First-principles data

With r2SCAN meta-GGA, we obtain for a neutral Mo vacancy (VMo) in Ca1 Mo1 O4 (I41/amd) (supercell size: 48 atoms) a total spin magnetic moment of the cell of 6 Bohr magnetons and a maximum atom-resolved spin moment of 1.413 Bohr magnetons.

With HSEsol, we obtain for Cr1 Mn1 O6 Y2(010) (P21/c) (11.3 Å slab) (remark: not the ground state) a VBM depth below vacuum of 5.89 eV.

Calculations on a sheet of Sb4Se3Te3 with r2SCAN meta-GGA (remark: doubtful) yield a VBM depth below vacuum of 5.33 eV.

Calculations on Au1 Cu1 Ga2 La1 (Cmme) with r2SCAN meta-GGA yield a cell parameter a of 6.166 Å, a unit-cell parameter b of 6.215 Å and a c-axis length of 10.16 Å.

Calculations on a neutral Mo vacancy (VMo) (site 1 of 7) in ordered W0.0625Mo0.9375 (Cmmm) (supercell size: 32 atoms) with r2SCAN+SOC yield a DOS near EF (about ±0.4 eV) of 0.613 states/eV per atom.

Calculations on Ge2 S4 Se4 Si1 Sn1 (P2) with r2SCAN meta-GGA yield a polycrystalline shear wave velocity of 1.908 km s⁻¹ and a Debye temperature from elastic constants of 210.0 K.

Calculations on Zr-site Hf (HfZr) in Ag1 Pd1 Zr1 (P4/nmm) (substitution level 1/8) with HSE06 hybrid DFT yield a DOS near EF (about ±0.4 eV) of 0.459 states/eV per atom.

With r2SCAN+rVV10, we obtain for Cd4 Hg1 S4 Se1(010) (Cm) (8.3 Å slab) an EA of 4.37 eV.

With r2SCAN+rVV10, we obtain for Cr substituting for Al in AlSb (F-43m) (1 in 16) a total spin magnetic moment of the cell of 3 Bohr magnetons and a maximum atom-resolved spin moment of 3.559 Bohr magnetons.

Calculations on Ga-site Li (LiGa) in Nb2GaC MAX phase (P63/mmc) (substitution level 1/8) with rMS-RPBEl yield a DOS near EF (about ±0.4 eV) of 0.403 states/eV per atom.

With DFT (PBEsol), we obtain for Zn-site Hg (HgZn) in B1 F5 Zn1 (C2/c) (substitution level 1/4) a calculated widest gap in the density of states around EF of 3.973 eV and a calculated energy separation between the highest filled and lowest empty states of 3.973 eV.

With HSE06 hybrid DFT, we obtain for Te-site Se (SeTe) (site 3 of 6) in Hg2 Mg1 Te3 (P3m1) (substitution level 1/18) (remark: doubtful: it includes the strain energy of another functional's geometry) a substitutional energy of -0.18 eV.

With r2SCAN meta-GGA, we obtain for Ba1 Ga4 O7 (P63/m) a c33 of 276.2 GPa, a c44 of 64.59 GPa, a Poisson's ratio (Hill) of 0.297, a longitudinal acoustic velocity (polycrystalline average) of 6.528 km s⁻¹, a polycrystalline shear wave velocity of 3.510 km s⁻¹ and a Debye temperature from elastic constants of 499.2 K.

With HSE06 hybrid DFT, we obtain for cassiterite (SnO2) a calculated widest gap in the density of states around EF of 2.905 eV and a calculated energy separation between the highest filled and lowest empty states of 2.905 eV. Experiment gives it a band gap of 3.5 eV (rutile).

With r2SCAN meta-GGA, we obtain for Al2 B2 Fe3(100) (Cmmm) (5.8 Å slab) a total magnetic moment per atom of 0.81 μ_B/atom.

With DFT (PBEsol), we obtain for the (001) surface of Ni2HfSi (Pmma) (6.0 Å film) a vacuum work function of 4.24 eV.

With B3PW91, we obtain for As1 Ba3 La3 P2 Se3 (Cm) a volume per atom of 32.3 A^3/atom.

Calculations on ordered CdSe0.25S0.75 (Amm2) with Stillinger-Weber (force field) yield a GH of 28.86 GPa, an E_VRH of 74.18 GPa, a ΔH_mix relative to CdSe (P42/mnm) and CdS (P42/mnm) of 3.414 meV per atom, a Poisson's ratio (Hill) of 0.285, a longitudinal acoustic velocity (polycrystalline average) of 4.547 km s⁻¹ and a polycrystalline shear wave velocity of 2.493 km s⁻¹.

With TASK, we obtain for the (110) surface of NaCaP (F-43m) (14.2 Å film) an EA of 0.96 eV.

With HSE06 hybrid DFT, we obtain for Ag1 Co1 (P-3m1) a heat of formation of 0.13 eV/atom.

Calculations on In25 Pd18 Tl2 (Cm) (middle dopant pair) with r2SCAN meta-GGA yield a DOS near EF (about ±0.4 eV) of 0.262 states/eV per atom.

Calculations on the (100) surface of Ta4WC5 (C2/m) (18.0 Å film) with DFT (PBEsol) yield a DOS near EF (about ±0.2 eV) of 0.387 states/eV per atom.

Calculations on As1 Cs1 Pb1(010) (R3m) (6.5 Å slab) with r2SCAN+rVV10 yield a γ_surf of 0.40 J/m².

Calculations on In4 N2 P1 Sb1 (P1) with r2SCAN meta-GGA yield a DOS near EF (about ±0.4 eV) of 0.177 states/eV per atom.

Calculations on Au4 In1 Sn2(010) (Pbam) (10.4 Å slab) with DFT-LDA (remark: doubtful: it includes the strain energy of another functional's geometry) yield a γ_surf of 0.97 J/m².

With DFT-LDA, we obtain for neutral antisite In on the Al sublattice (InAl) (site 1 of 2) in ordered In0.5Al0.5Sb (R3m) (pure-element reservoirs, 32-atom supercell) (remark: doubtful: it includes the strain energy of another functional's geometry) an E_f of -0.03 eV.

With AM05, we obtain for Y-site Hf (HfY) in La1 Ru2 Y1 Zn1 (Cm) (substitution level 1/6) a DOS near EF (about ±0.4 eV) of 0.816 states/eV per atom.

Calculations on Al3 Ga1 In6 P10 (Pm) with SevenNet-l3i5 (machine-learned potential) yield a heat of formation of -0.35 eV/atom.

With r2SCAN meta-GGA, we obtain for Si-site vanadium in Ni1 Si2 (Fm-3m) (V doping level: 2.5%) a cell parameter a of 5.386 Å, an average bond length at the dopant site (4 nearest neighbors) of 2.462 Å and a ΔV_atom/V_atom of 0.138 %.

With r2SCAN meta-GGA, we obtain for Ti-site Rh (RhTi) in c-TiS2 (substitution level 1/16) (remark: doubtful) a substitutional energy of 3.42 eV.

Calculations on a neutral Cu vacancy in Ta3Ru4Cu (Pmmm) (32-atom cell, from the pure elements) with PET-OMAD-S (machine-learned potential) yield an E_f of 1.47 eV.

Calculations on Ba5 P3 (P63/mcm) with PET-MAD-S 1.6 (machine-learned potential) yield a heat of formation of -1.17 eV/atom.